| Formula | Case | Theory | Remark | Isotropic ¹³⁹La hyperfine coupling a [MHz] | Axial ¹³⁹La hyperfine coupling b (A∥ = a + 2b) [MHz] |
|---|---|---|---|---|---|
| A-type La2O3 | complex formed by a missing oxygen atom and strontium replacing lanthanum, charge 0, spin 1/2, on the O site with 6 La at a mean 2.73 Å, about Cs symmetry, nucleus: La with 7 O at 2.35 to 2.73 Å, 5.52 Å from the atom with the most spin | HSE06 | the isotropic part lacks core polarization | 9.92 | 0.16 |